Simulation summary

r²SCAN with half a core hole predicts that an O atom (neighbours Ga at 1.84 Å (which has 4 O), Zn at 1.99 Å (4 O), Zn at 2.05 Å (4 O), Zn at 2.10 Å (4 O)) in InGaZnO₄ quenched into the amorphous state at 3 K ps⁻¹ (sample 3, generated by quenching, no defect introduced, smeared by 1 eV, energy axis anchored to the peak position measured for ZnO) (remark: not checked against measurements; a learned potential made the glass) has a peak cross-section of the O K-edge absorption (1st of 3 peaks) of 1.20 Mb, a peak cross-section of the O K-edge absorption (2nd of 3 peaks) of 1.15 Mb and a peak cross-section of the O K-edge absorption (3rd of 3 peaks) of 0.61 Mb.